formula & symmetry & method & result \\
\hline
monoclinic Ni4VW3O16 & C2 & DFT (r2SCAN) & bulk modulus 179 GPa \\
tetragonal Ge3Se4Br4 & P-42m & r²SCAN+rVV10 & formation energy -0.4 eV/atom \\